Simulation summary

Crystal  Symmetry  Method  Incompressibility [GPa]
monoclinic CuRh(SO₄)₂  No. 12  r2SCAN  64
Zr2AsSe6  C2/m  r2SCAN+rVV10  32